Formula	System	Method	Remark	Result
cubic gallium monoarsenide	complex of substitutional S on the As site and substitutional Mg on the Ga site (S_As–Mg_Ga), charge 0, atom: S with 3 Ga at 2.45 Å and 1 Mg at 2.49 Å, part of the defect	HSE06 ΔSCF on r²SCAN geometries	such values missed their lab check, which had only other elements; one k-point can split like atoms by about 0.3 eV	core-level S 2p binding-energy shift (relative to S on As's site at charge +1) -0.39 eV
4H-carborundum	complex of a Si antisite on the C site and substitutional S on the C site (Si_C–S_C), 4H polytype, charge 0, on the C site with 4 Si at 1.88 to 1.90 Å and the C site with 4 Si at 1.89 Å, atom: S with 4 Si at 2.14 to 2.46 Å, part of the defect	PBEsol ΔSCF on r²SCAN geometries	such values missed their lab check, which had only other elements	core-level S 2p binding-energy shift (relative to S on C's site at charge +2) -1.36 eV
sphalerite (zinc(II) sulfide)	zinc–sulfur divacancy (V_Zn–V_S), charge -2, atom: S with 3 Zn at 2.26 Å, 2.2 Å from the defect	PBEsol ΔSCF on r²SCAN geometries	such values missed their lab check, which had only other elements	core-level S 2p binding-energy shift (relative to the perfect crystal) -1.48 eV